Calculated properties

At the GGA-PBEsol level, Al6Sn5 (#167) shows a Voigt–Reuss–Hill shear modulus of 30.58 GPa, an isotropic Young's modulus in the Voigt–Reuss–Hill (VRH) scheme of 77.36 GPa, an elastic stiffness constant C11 of 92.29 GPa, an elastic stiffness constant C12 of 31.17 GPa, an elastic stiffness constant C13 of 32.51 GPa and an elastic stiffness constant C33 of 119.9 GPa. At the PET-OMat-S (machine-learned potential) level, Mg2HgZn2S5 (R3m) shows a Voigt–Reuss–Hill shear modulus of 21.71 GPa, an isotropic Young's modulus in the Voigt–Reuss–Hill (VRH) scheme of 57.89 GPa, an elastic stiffness constant C11 of 87.29 GPa, an elastic stiffness constant C12 of 44.31 GPa, an elastic stiffness constant C13 of 38.36 GPa and an elastic stiffness constant C33 of 104.2 GPa. According to MACE-MPA-0 (machine-learned potential), PdCoIn2 (Fm-3m) has a Voigt–Reuss–Hill shear modulus of 35.93 GPa, an isotropic Young's modulus in the Voigt–Reuss–Hill (VRH) scheme of 98.56 GPa, an elastic stiffness constant C11 of 153.5 GPa, an elastic stiffness constant C12 of 115.3 GPa, an elastic stiffness constant C44 of 54.76 GPa and a VRH Poisson's ratio of 0.372. According to optB88-vdW, AuPSr2 (#160) has a Voigt–Reuss–Hill shear modulus of 18.14 GPa, an isotropic Young's modulus in the Voigt–Reuss–Hill (VRH) scheme of 47.07 GPa, an elastic stiffness constant C11 of 61.94 GPa, an elastic stiffness constant C12 of 30.19 GPa and an elastic stiffness constant C13 of 25.53 GPa. According to PET-OMat-S (machine-learned potential), Al3Co4Ge (#123) has a Voigt–Reuss–Hill shear modulus of 71.35 GPa, an isotropic Young's modulus in the Voigt–Reuss–Hill (VRH) scheme of 187.5 GPa, an elastic stiffness constant C11 of 221.6 GPa, an elastic stiffness constant C12 of 145.7 GPa, an elastic stiffness constant C13 of 138.2 GPa and an elastic stiffness constant C33 of 225.4 GPa. According to PET-OMat-S (machine-learned potential), CoIrNi4Cu2 (I4/mmm) has a Voigt–Reuss–Hill shear modulus of 87.69 GPa, an isotropic Young's modulus in the Voigt–Reuss–Hill (VRH) scheme of 227.5 GPa, a highest Γ-point phonon frequency of the simulation cell of 266.3 1/cm, a mixing energy relative to CoNi2Cu and IrNi2Cu in the P4/mmm structure of -5.870 meV/atom, a VRH Poisson's ratio of 0.297 and a longitudinal wave velocity of the polycrystalline aggregate of 5.251 km s⁻¹. At the PET-MAD-S 1.6 (machine-learned potential) level, FLaSe (#166) shows a Voigt–Reuss–Hill shear modulus of 23.13 GPa, an isotropic Young's modulus in the Voigt–Reuss–Hill (VRH) scheme of 59.20 GPa, an elastic stiffness constant C11 of 85.76 GPa, an elastic stiffness constant C12 of 22.97 GPa, an elastic stiffness constant C13 of 18.89 GPa and an elastic stiffness constant C33 of 112.0 GPa. According to PET-MAD-S 1.6 (machine-learned potential), F6LiNaZr (#149) has a Voigt–Reuss–Hill shear modulus of 28.72 GPa, an isotropic Young's modulus in the Voigt–Reuss–Hill (VRH) scheme of 73.21 GPa, a highest Γ-point phonon frequency of the simulation cell of 571.6 1/cm, a mixing energy relative to Na2ZrF6 and Li2ZrF6 in the P-31m structure of 13.43 meV/atom, a VRH Poisson's ratio of 0.275 and a longitudinal wave velocity of the polycrystalline aggregate of 5.129 km s⁻¹. At the PET-OMAD-S+D3(BJ) (machine-learned potential) level, AsPS6Ti (#146) shows a Voigt–Reuss–Hill shear modulus of 21.54 GPa, an isotropic Young's modulus in the Voigt–Reuss–Hill (VRH) scheme of 48.48 GPa, an elastic stiffness constant C11 of 61.23 GPa, an elastic stiffness constant C12 of 9.04 GPa, an elastic stiffness constant C13 of 3.07 GPa and an elastic stiffness constant C33 of 44.69 GPa. At the GGA-PBEsol level, K2Li2O4Th (#12) shows a Voigt–Reuss–Hill shear modulus of 23.34 GPa, an isotropic Young's modulus in the Voigt–Reuss–Hill (VRH) scheme of 60.40 GPa, a VRH Poisson's ratio of 0.294, a longitudinal wave velocity of the polycrystalline aggregate of 4.208 km s⁻¹ and a S-wave velocity of the polycrystalline material of 2.274 km s⁻¹. According to EAM (force field), Ta2W5 (#166) has a Voigt–Reuss–Hill shear modulus of 127.1 GPa, an isotropic Young's modulus in the Voigt–Reuss–Hill (VRH) scheme of 330.1 GPa, an elastic stiffness constant C11 of 449.4 GPa, an elastic stiffness constant C12 of 191.0 GPa, an elastic stiffness constant C13 of 181.2 GPa and an elastic stiffness constant C33 of 455.8 GPa. According to PET-OMAD-S (machine-learned potential), As2MgO6 (#162) has a Voigt–Reuss–Hill shear modulus of 81.35 GPa, an isotropic Young's modulus in the Voigt–Reuss–Hill (VRH) scheme of 204.0 GPa, an elastic stiffness constant C11 of 337.0 GPa, an elastic stiffness constant C12 of 132.2 GPa, an elastic stiffness constant C13 of 52.60 GPa and an elastic stiffness constant C33 of 182.6 GPa. According to PET-OMAD-S (machine-learned potential), InAl5As3Bi3 (P3m1) has a Voigt–Reuss–Hill shear modulus of 24.37 GPa, an isotropic Young's modulus in the Voigt–Reuss–Hill (VRH) scheme of 62.83 GPa, an elastic stiffness constant C11 of 84.04 GPa, an elastic stiffness constant C12 of 32.61 GPa, an elastic stiffness constant C13 of 29.33 GPa and an elastic stiffness constant C33 of 96.70 GPa. According to SevenNet-0 (machine-learned potential), Au8Cu3Mn (#12) has a Voigt–Reuss–Hill shear modulus of 18.22 GPa, an isotropic Young's modulus in the Voigt–Reuss–Hill (VRH) scheme of 52.26 GPa, a highest Γ-point phonon frequency of the simulation cell of 176.3 1/cm, a VRH Poisson's ratio of 0.434, a longitudinal wave velocity of the polycrystalline aggregate of 3.183 km s⁻¹ and a S-wave velocity of the polycrystalline material of 1.085 km s⁻¹. At the PET-MAD-S 1.6 (machine-learned potential) level, BrCsHI (#6) shows a Voigt–Reuss–Hill shear modulus of 4.52 GPa, an isotropic Young's modulus in the Voigt–Reuss–Hill (VRH) scheme of 11.34 GPa, a VRH Poisson's ratio of 0.255, a longitudinal wave velocity of the polycrystalline aggregate of 2.041 km s⁻¹, a S-wave velocity of the polycrystalline material of 1.170 km s⁻¹ and a Debye temperature derived from elastic moduli of 110.6 K. According to PET-OMAD-S (machine-learned potential), ordered CdS0.4Te0.6 (#119) has a Voigt–Reuss–Hill shear modulus of 14.59 GPa, an isotropic Young's modulus in the Voigt–Reuss–Hill (VRH) scheme of 39.65 GPa, an elastic stiffness constant C11 of 72.50 GPa, an elastic stiffness constant C12 of 28.14 GPa, an elastic stiffness constant C13 of 41.03 GPa and an elastic stiffness constant C33 of 55.62 GPa. At the PET-OMAD-S (machine-learned potential) level, ordered In0.5Al0.25Ga0.25P0.5Sb0.5 (#8) shows a Voigt–Reuss–Hill shear modulus of 26.89 GPa, an isotropic Young's modulus in the Voigt–Reuss–Hill (VRH) scheme of 69.61 GPa, a highest Γ-point phonon frequency of the simulation cell of 370.2 1/cm, a mixing energy relative to InAlPSb and InGaPSb in the Cm structure of -6.333 meV/atom, a VRH Poisson's ratio of 0.294 and an empirical-model Hv of 4.060 GPa. According to GGA-PBEsol, KMgRbSe4Zn2 (#8) has a Voigt–Reuss–Hill shear modulus of 17.10 GPa, an isotropic Young's modulus in the Voigt–Reuss–Hill (VRH) scheme of 43.23 GPa, a highest Γ-point phonon frequency of the simulation cell of 274.3 1/cm, a mixing energy relative to Rb2MgZn2Se4 and K2MgZn2Se4 in the C2/m structure of 1.501 meV/atom, a VRH Poisson's ratio of 0.264 and a longitudinal wave velocity of the polycrystalline aggregate of 3.492 km s⁻¹. According to PET-OMat-S (machine-learned potential), CdHgZn2Se4 (Cm) has a Voigt–Reuss–Hill shear modulus of 19.58 GPa, an isotropic Young's modulus in the Voigt–Reuss–Hill (VRH) scheme of 51.76 GPa, a highest Γ-point phonon frequency of the simulation cell of 195.2 1/cm, a VRH Poisson's ratio of 0.322, a longitudinal wave velocity of the polycrystalline aggregate of 3.560 km s⁻¹ and a S-wave velocity of the polycrystalline material of 1.826 km s⁻¹. At the MACE-MPA-0 (machine-learned potential) level, BBa2BrO3 (#164) shows a Voigt–Reuss–Hill shear modulus of 18.16 GPa, an isotropic Young's modulus in the Voigt–Reuss–Hill (VRH) scheme of 47.43 GPa, an elastic stiffness constant C11 of 90.24 GPa, an elastic stiffness constant C12 of 45.35 GPa, an elastic stiffness constant C13 of 20.73 GPa and an elastic stiffness constant C33 of 45.73 GPa. According to PET-OMat-S (machine-learned potential), HfW2Si6 (C222) has a Voigt–Reuss–Hill shear modulus of 120.3 GPa, an isotropic Young's modulus in the Voigt–Reuss–Hill (VRH) scheme of 296.6 GPa, a VRH Poisson's ratio of 0.233, a longitudinal wave velocity of the polycrystalline aggregate of 6.137 km s⁻¹, a S-wave velocity of the polycrystalline material of 3.620 km s⁻¹ and a Debye temperature derived from elastic moduli of 491.2 K. According to GGA-PBEsol, ordered Ba0.75Sr0.25Si2 (#155) has a Voigt–Reuss–Hill shear modulus of 35.65 GPa, an isotropic Young's modulus in the Voigt–Reuss–Hill (VRH) scheme of 89.08 GPa, a highest Γ-point phonon frequency of the simulation cell of 390.5 1/cm, a mixing energy relative to BaSi2 and SrSi2 in the P4332 structure of -0.295 meV/atom, a VRH Poisson's ratio of 0.249 and a longitudinal wave velocity of the polycrystalline aggregate of 5.074 km s⁻¹. According to PET-OMat-S (machine-learned potential), LaSSe (#8) has a Voigt–Reuss–Hill shear modulus of 21.09 GPa, an isotropic Young's modulus in the Voigt–Reuss–Hill (VRH) scheme of 54.31 GPa, a highest Γ-point phonon frequency of the simulation cell of 385.5 1/cm, a mixing energy relative to LaSe2 and LaS2 in the Immm structure of 16.03 meV/atom, a VRH Poisson's ratio of 0.288 and a longitudinal wave velocity of the polycrystalline aggregate of 3.803 km s⁻¹. At the PET-OMat-S (machine-learned potential) level, CGe3 (#160) shows a Voigt–Reuss–Hill shear modulus of 46.86 GPa, an isotropic Young's modulus in the Voigt–Reuss–Hill (VRH) scheme of 118.0 GPa, an elastic stiffness constant C11 of 130.7 GPa, an elastic stiffness constant C12 of 43.88 GPa, an elastic stiffness constant C13 of 53.90 GPa and an elastic stiffness constant C33 of 181.3 GPa.